Simulation summary

Sr0.7Mg0.3O/GaN gate stack
functional: DFT-r2SCAN
remark: a learned potential made the glass
gate dielectric density: 4.090 g/cm³
ion-clamped dielectric constant of the insulator: 3.262

Ba3MgRuIrO9 (P-3m1, No. 164)
functional: DFT-r2SCAN
Ir quadrupolar coupling constant CQ (absolute value): 271 MHz
position of the highest-frequency peak in the iridium NQR spectrum: 137 MHz

FeNi2Cu (Pmmm)
functional: r2SCAN with spin–orbit coupling
magnetocrystalline anisotropy K: 0.66 MJ/m³
MAE: 0.061 meV per magnetic atom
anisotropy field: 1.5 T
magnetic hardness parameter: 0.82
upper bound on (BH)_max: 248 kJ/m³

vacancy-ordered double perovskite Cs2PtI6
functional: HSE06 with spin–orbit coupling
S_undoped(600 K): -527 uV/K
S_undoped(900 K): -368 uV/K